Calculations on an ultrathin sheet of indium tribromide with HSE06 yield an electron affinity χ of 4.0 eV.
Calculations on Sc2PtCu2 [I4/mmm] with PBEsol yield an atomic volume of 16 Å3/atom.
Calculations on Au5Zn3 [P4/mmm] (at a pressure of 5 GPa) with LDA yield a density of states within about 0.2 eV of the Fermi energy of 0.239 states/eV per atom.
When unstrained Bi2Se3 (tetradymite, R-3m) is measured, the band gap is 0.27 eV (298 K). Calculations on orthorhombic bismuth triselenide [Pnma] (uniaxially strained by +0.75% along [010]) with HSE06 yield a calculated direct gap Eg,dir of 1.497 eV.
Calculations on LaZn2GaAl [Imm2] (at 2 GPa) with r²SCAN yield a lattice parameter a of 4.210 Å, a lattice constant b of 4.224 Å, a length of lattice vector c of 10.77 Å, a mass density of 6.355 g/cm^3, an average nearest-neighbor distance ⟨dNN⟩ of 2.646 Å and a minimum first-shell distance around Ga of 2.472 Å.
Calculations on Co4PtNi4 [I4/mmm] (+2.4% uniaxial strain along [100]) with rMS-RPBEl yield a magnetization M of 1.2 μ_B/atom.
Calculations on Ca2Pt2Zn [Immm] with r2SCAN+SOC yield a formation energy from the elements of -0.9 eV/atom.
Calculations on C8H8Br4 [P21/c] with r2SCAN+rVV10+SOC yield a hole conductivity effective mass (directional harmonic mean) of 1.466 m0.